Simulation summary

Formula  Symmetry  System  Method  Remark  Result
trigonal Ti₅V₃Al₂N₆  P3m1, #156  -  PBEsol  -  mean density of states in a window of roughly ±0.4 eV centred on EF 0.515 states/eV per atom
tetragonal Fe₃Co₂Ni₃  P4mm, #99  (110) face, 6.9 Å thick  GAM  -  work function 4.3 eV
tetragonal Ba₅CaMg₄  P4/mmm, #123  -  MS0  -  computed energy gap 0.0 eV
orthorhombic Nb₅Cr  Cmmm, #65  (010) face, 20.0 Å thick  HSE12s  -  mean density of states in a window of roughly ±0.2 eV centred on EF 0.985 states/eV per atom
Mg4IrRh3  R-3m  (10-10) surface, 6.3 Å film  r2SCAN  -  mean density of states in a window of roughly ±0.2 eV centred on EF 0.727 states/eV per atom
KAuSe  Cmcm  Hg substituting for Au, 1 in 8  HSE06  -  computed HOMO-LUMO gap 0.771 eV; net μ_spin per cell 1 μB; highest spin magnetic moment among all atomic sites 0.204 μB
Mg2PbS3  P-3m1  (11-20) surface, 7.6 Å film  HSE06  -  average distance from each atom to its closest neighbor 2.488 angstrom; film thickness measured between the outermost atomic centers 6.398 angstrom; minimum nearest-neighbour distance 2.424 angstrom
cubic BaCuAs  P2₁3, #198  (001) face, 13.2 Å thick  AM05  -  computed direct band gap 0.930 eV
trigonal Co₇Ni₂  P3̄1m, #162  (0001) face, 12.0 Å thick  PBEsol+DMFT  -  computed energy gap 0.0 eV
Fe5Si3  P63/mcm  Ru substituting for Fe (8-fold site), 1 in 20  r2SCAN  -  cell length a 6.737 angstrom; unit-cell parameter c 4.713 angstrom; average nearest-neighbor distance at the 8-coordinate dopant site 2.425 angstrom; relative change in mean atomic volume 1.852 %
orthorhombic MoCS  Cmc2₁, #36  (010) face, 15.1 Å thick  LDA  doubtful: it includes the strain energy of another functional's geometry  E_surf 1.2 J m-2
hexagonal LuPtSn  P6̄2m, #189  -  HSE06  -  computed energy gap 0.0 eV
Zr₃As₂  -  slab cut parallel to the (001) plane, approximately 10 Å thick, with Hf on the outermost Zr sites  PBEsol  -  work function 4.1 eV
hexagonal RbAmCO₅  P6₃/mmc, #194  neutral O vacancy defect (4-fold site), supercell size: 48 atoms, reference: pure elements  PBEsol  -  formation enthalpy 3.1 eV
monoclinic Pb₂CdSeTe₂  C2/m, #12  neutral Pb vacancy defect (next to 1 Se and 5 Te), supercell size: 36 atoms, reference: pure elements  r2SCAN  doubtful: the cells may differ in a second way, such as a distortion that only some of them made, so their differences needn't come from the stated change  formation enthalpy 1.9 eV
tetragonal Mg₄RhNi  I422, #97  (100) face, 12.4 Å thick  HSE06  doubtful: it includes the strain energy of another functional's geometry  E_surf 1.4 J m-2